Calculated properties

Within the study of doping limits (r2SCAN+rVV10, against HSE06's band edges), Sn2Sb2Se4S [P-3m1] is found to have an n-type doping limit below the conduction band minimum of 0.312 eV and a p-type Fermi-level pinning energy above the valence-band maximum of -0.05 eV.

monoclinic La3RuSn intermetallic [Pm, #6] was studied in r²SCAN, where its formation energy equals -0.61 eV atom⁻¹.

Within r²SCAN, a neutral Fe vacancy in Fe7Ni5 [Cmmm] is found to have a change in total supercell magnetisation on introducing a vacancy of -2.69 Bohr magnetons.

Within r²SCAN, Y5SnTe4 [I4/m] is found to have a formation energy of -1.46 eV atom⁻¹.

tetragonal NaAgF4 (sodium silver fluoride) [I4/mcm, #140] was studied in r2SCAN+rVV10, where its formation energy equals -1.91 eV atom⁻¹.

Within r2SCAN+rVV10, the (12-31) face of hexagonal Y2Ni12As7 (yttrium nickel arsenide) [P-6, #174] (ISPIN = 1) is found to have a surface energy σ of 1.46 J m⁻².

Within r²SCAN, tetragonal TiSnO4 (titanium tin oxide) [P-421m, #113] is found to have a calculated density of 5.67 g/cm³ and a cohesive energy of the solid of 5.79 eV atom⁻¹.

The (010) face of orthorhombic MgGa2GeN4 [Pmn21, #31] was studied in r²SCAN, where its E_vac − E_VBM (semilocal DFT) equals 6.18 eV and its depth of the conduction band minimum below the vacuum level in semilocal DFT equals 3.38 eV.